Relaxed structures from a DFT study of the gas-phase ligand exchange NbH3Cp2 + Zn(C2H5)2 → NbH2(C2H5)Cp2 + ZnH(C2H5)

They can include metastable forms and fragments. Learned potentials proposed many of the starting structures.

A free molecule (12 C, 17 H and 1 Nb atoms, singlet), relaxed in ωB97X-D3(BJ):
30
pbc="F F F"
Nb -0.142 -0.381 -0.38
C -1.135 1.625 0.119
H -2.191 1.444 0.375
H -1.181 2.236 -0.796
C -0.481 2.446 1.238
H -0.457 1.908 2.201
H 0.566 2.711 1.014
H -1.012 3.398 1.424
C 0.845 0.608 -2.322
H 0.22 0.981 -3.131
C 1.364 -0.716 -2.205
H 1.232 -1.522 -2.923
C 2.114 -0.777 -1.005
H 2.645 -1.651 -0.631
C 2.08 0.512 -0.389
H 2.567 0.792 0.544
C 1.322 1.364 -1.221
H 1.115 2.414 -1.037
C -1.869 -1.518 0.824
H -2.902 -1.467 0.489
C -1.251 -0.651 1.762
H -1.732 0.185 2.261
C 0.098 -1.04 1.909
H 0.838 -0.559 2.548
C 0.309 -2.19 1.089
H 1.237 -2.753 1.004
C -0.906 -2.495 0.43
H -1.085 -3.338 -0.234
H -0.673 -1.475 -1.577
H -1.534 -0.09 -1.382

The reactants' complex (14 C, 23 H, 1 Nb and 1 Zn atoms, singlet), relaxed in ωB97X-D3(BJ):
39
pbc="F F F"
Nb -1.233 0.295 -0.237
C -1.885 1.989 1.301
H -1.693 3.045 1.122
C -3.045 1.269 0.921
H -3.901 1.675 0.383
C -2.911 -0.072 1.396
H -3.643 -0.87 1.277
C -1.671 -0.175 2.07
H -1.269 -1.061 2.557
C -1.019 1.087 1.986
H -0.039 1.32 2.393
C -2.544 -1.031 -1.7
H -3.33 -1.678 -1.313
C -1.197 -1.404 -1.924
H -0.754 -2.38 -1.738
C -0.504 -0.265 -2.42
H 0.553 -0.229 -2.671
C -1.439 0.803 -2.552
H -1.227 1.791 -2.955
C -2.695 0.335 -2.09
H -3.62 0.909 -2.064
H 0.495 0.665 -0.148
H -0.373 -1.132 0.305
H -0.573 1.83 -0.631
Zn 1.56 -0.883 0.454
C 1.99 -0.546 2.383
H 2.651 -1.355 2.742
H 1.099 -0.598 3.037
C 2.704 0.8 2.597
H 3.654 0.844 2.037
H 2.104 1.657 2.237
H 2.949 1.007 3.656
C 2.413 -1.635 -1.196
H 1.681 -2.099 -1.884
H 3.085 -2.461 -0.9
C 3.237 -0.583 -1.959
H 2.628 0.287 -2.266
H 3.715 -0.976 -2.876
H 4.047 -0.174 -1.33
